Calculated properties

DFT (LDA) gives La4BiAsSb2 in P2/m an atomic volume of 32 Å3/atom. optPBE-vdW gives LaNi2PO in #63 an atomic volume of 14 Å3/atom. DFT (r2SCAN) gives K2HgBrCl3 in #8 an atomic volume of 30 Å3/atom. DFT (PBEsol) predicts that Ge6SiC in #156 has an atomic volume of 20 Å3/atom.